Calculated properties

Task: estimate the r2SCAN meta-GGA result for AgAu$_2$Y$_3$ (P4/mmm).
Answer: interband ε2 (0.5 eV) 54, interband ε2 (0.75 eV) 49, interband ε2 (1 eV) 26, interband ε2 (1.25 eV) 11, interband ε2 (1.5 eV) 6.1 and interband ε2 (2 eV) 5.2

Q: What does r²SCAN+rVV10 give for niobium dioxide chloride (NbO$_2$Cl) (Pnma)?
A: The electron mass (along c) is 0.43 m_e, the electron mass (along b) is 1.1 m_e and the electron mass (along a) is 18 m_e.